formula	space group	system	functional	remark	principal ⁶⁹Ga hyperfine value (smallest in size) [MHz]	principal ⁶⁹Ga hyperfine value (middle in size) [MHz]	principal ⁶⁹Ga hyperfine value (largest in size) [MHz]
monoclinic Ga1 In1 O4 Zn1	No. 10	defect pair of a vacancy on the zinc sublattice and a hafnium atom occupying an indium lattice site, Ga and Zn ordered in rows, charge 0, spin 1/2, on the In site with 6 O at a mean 2.19 Å, about C1 symmetry, nucleus: Ga with 4 O at 1.84 to 1.88 Å, 2.42 Å from the atom with the most spin	HSE06	this charge is never the stable one; the isotropic part lacks core polarization	-53.4	-55.8	-57.1